First-principles data

formula, space group, theory, result
monoclinic HfTi2TaN4 (hafnium titanium tantalum nitride), "P2/m, no. 10", r2SCAN meta-GGA, minimum titanium–nitrogen bond distance d_min 2.14 Å; minimum tantalum–nitrogen bond distance d_min 2.19 Å; minimum hafnium–nitrogen bond distance d_min 2.21 Å
CeEu2TaO6, P21/c, r²SCAN+U, minimum tantalum–oxygen bond distance d_min 2.00 Å; minimum cerium–oxygen bond distance d_min 2.36 Å; minimum europium–oxygen bond distance d_min 2.45 Å
tetragonal AgAl4 intermetallic, "I4/mmm, no. 139", r2SCAN meta-GGA, NN Al–Al separation 2.82 Å; minimum silver–aluminum bond distance d_min 2.84 Å
orthorhombic Ag5Al2 intermetallic, "Immm, no. 71", r2SCAN meta-GGA, minimum silver–aluminum bond distance d_min 2.81 Å; NN Ag–Ag separation 2.82 Å
WO(AsO4), C2/c, r²SCAN+U, minimum arsenic–oxygen bond distance d_min 1.68 Å; minimum tungsten–oxygen bond distance d_min 1.89 Å
UCoP2, P4/nmm, r2SCAN meta-GGA, minimum cobalt–phosphorus bond distance d_min 2.22 Å; NN P–P separation 2.58 Å; minimum uranium–phosphorus bond distance d_min 2.90 Å
trigonal PbGaNpCl6 (lead gallium neptunium chloride), "P-31c, no. 163", r²SCAN+U, minimum neptunium–chlorine bond distance d_min 2.76 Å; minimum lead–chlorine bond distance d_min 2.90 Å; minimum gallium–chlorine bond distance d_min 3.05 Å
tetragonal Ti4Rh3Ir intermetallic, "P4/mmm, no. 123", r2SCAN meta-GGA, minimum titanium–rhodium bond distance d_min 2.68 Å; minimum titanium–iridium bond distance d_min 2.70 Å
tetragonal Sr2MgAu4Al3 intermetallic, "P-4m2, no. 115", r2SCAN meta-GGA, minimum gold–aluminum bond distance d_min 2.56 Å; minimum magnesium–gold bond distance d_min 2.69 Å; minimum strontium–gold bond distance d_min 3.42 Å
tetragonal MnAgZn2 intermetallic, "P4/mmm, no. 123", r2SCAN meta-GGA, minimum manganese–zinc bond distance d_min 2.70 Å; minimum silver–zinc bond distance d_min 2.77 Å
monoclinic CuZnGe2O6, "C2/c, no. 15", r2SCAN meta-GGA, minimum germanium–oxygen bond distance d_min 1.72 Å; minimum copper–oxygen bond distance d_min 1.93 Å; minimum zinc–oxygen bond distance d_min 1.93 Å
tetragonal Rb4US5 (rubidium uranium sulfide), "I4, no. 79", r²SCAN+rVV10, minimum uranium–sulfur bond distance d_min 2.51 Å; minimum rubidium–sulfur bond distance d_min 3.21 Å
TaCoNi14, Amm2, r2SCAN meta-GGA, NN Ni–Ni separation 2.46 Å; minimum cobalt–nickel bond distance d_min 2.47 Å; minimum tantalum–nickel bond distance d_min 2.49 Å
triclinic C12H15Cl2CoN4O, "P-1, no. 2", r²SCAN+rVV10, minimum oxygen–hydrogen bond distance d_min 0.98 Å; minimum nitrogen–hydrogen bond distance d_min 1.03 Å; minimum carbon–hydrogen bond distance d_min 1.08 Å; minimum carbon–nitrogen bond distance d_min 1.27 Å; minimum cobalt–nitrogen bond distance d_min 1.86 Å; minimum hydrogen–chlorine bond distance d_min 2.11 Å
KAuCl2, R-3m, r²SCAN+rVV10, minimum gold–chlorine bond distance d_min 2.29 Å; minimum potassium–chlorine bond distance d_min 3.06 Å
monoclinic Sr5Al intermetallic, "C2/m, no. 12", r2SCAN meta-GGA, minimum strontium–aluminum bond distance d_min 3.39 Å; NN Sr–Sr separation 3.90 Å
tetragonal YbMnRhGe2 (ytterbium manganese rhodium germanide), "I-4m2, no. 119", r2SCAN meta-GGA, minimum manganese–germanium bond distance d_min 2.48 Å; minimum rhodium–germanium bond distance d_min 2.48 Å; minimum ytterbium–germanium bond distance d_min 3.11 Å
monoclinic Sr2ZnInN (strontium zinc indium nitride), "P2_1/m, no. 11", r²SCAN+rVV10, minimum zinc–nitrogen bond distance d_min 1.92 Å; minimum strontium–nitrogen bond distance d_min 2.55 Å; minimum zinc–indium bond distance d_min 2.71 Å
tetragonal CaGa8 intermetallic, "I4/mmm, no. 139", r2SCAN meta-GGA, NN Ga–Ga separation 2.70 Å; minimum calcium–gallium bond distance d_min 3.11 Å
tetragonal TiNbFe2 intermetallic, "P4/mmm, no. 123", r2SCAN meta-GGA, minimum titanium–iron bond distance d_min 2.62 Å; minimum niobium–iron bond distance d_min 2.64 Å
K2B2S5, Pnma, r²SCAN+rVV10, minimum boron–sulfur bond distance d_min 1.76 Å; minimum potassium–sulfur bond distance d_min 3.13 Å
rhombohedral BaPd6In12 intermetallic, "R-3m, no. 166", r2SCAN meta-GGA, minimum palladium–indium bond distance d_min 2.71 Å; minimum barium–indium bond distance d_min 3.66 Å
Bi6CdS8I4, P-1, r²SCAN+rVV10, minimum bismuth–sulfur bond distance d_min 2.65 Å; minimum cadmium–sulfur bond distance d_min 2.73 Å; minimum bismuth–iodine bond distance d_min 3.13 Å
Mn3Pd7, C2/m, r2SCAN meta-GGA, minimum manganese–palladium bond distance d_min 2.68 Å
AgV2AsO8, P-3m1, r2SCAN meta-GGA, minimum vanadium–oxygen bond distance d_min 1.60 Å; minimum arsenic–oxygen bond distance d_min 1.81 Å; minimum silver–oxygen bond distance d_min 2.57 Å
monoclinic MgNi2TeO6, "P2_1/c, no. 14", r²SCAN+U, minimum tellurium–oxygen bond distance d_min 1.92 Å; minimum magnesium–oxygen bond distance d_min 1.93 Å; minimum nickel–oxygen bond distance d_min 2.01 Å
monoclinic calcium amidoborane, "C2, no. 5", r²SCAN+rVV10, minimum nitrogen–hydrogen bond distance d_min 1.02 Å; minimum boron–hydrogen bond distance d_min 1.22 Å; minimum calcium–hydrogen bond distance d_min 2.28 Å
monoclinic RbSnF3 (rubidium tin fluoride), "P2_1/c, no. 14", r2SCAN meta-GGA, minimum tin–fluorine bond distance d_min 2.02 Å; minimum rubidium–fluorine bond distance d_min 2.75 Å
tetragonal SrAg2GaSi (strontium silver gallium silicide), "I4mm, no. 107", r2SCAN meta-GGA, minimum gallium–silicon bond distance d_min 2.43 Å; minimum silver–silicon bond distance d_min 2.59 Å; minimum strontium–gallium bond distance d_min 3.39 Å
MnNi6Zn2, Fmmm, r2SCAN meta-GGA, NN Ni–Ni separation 2.44 Å; minimum manganese–nickel bond distance d_min 2.52 Å; minimum nickel–zinc bond distance d_min 2.53 Å
tetragonal ordered Hf0.5Zr4.5Zn, "P4/mmm, no. 123", r2SCAN meta-GGA, NN Zr–Zr separation 3.05 Å; minimum zirconium–zinc bond distance d_min 3.06 Å; minimum hafnium–zirconium bond distance d_min 3.12 Å
Sr4Ca4Mn5Fe3O24, P1, r²SCAN+U, minimum manganese–oxygen bond distance d_min 1.88 Å; minimum iron–oxygen bond distance d_min 1.89 Å; minimum calcium–oxygen bond distance d_min 2.39 Å; minimum strontium–oxygen bond distance d_min 2.48 Å